Calculated properties

When Al on Zr's site next to Ge on Zr's site in monoclinic ZrO2 [P21/c] (in its lowest form at each charge) is calculated with DD-r2SCAN (remark: its two charges lie on unlike sites or axes; not checked against measurements), the transition level above valence band (-1/-3) is 4.42 eV, the pressure coefficient of the transition level's height above the valence band (-1/-3) is 45 meV/GPa and the pressure coefficient of the transition level's depth below the conduction band (-1/-3) is -43 meV/GPa.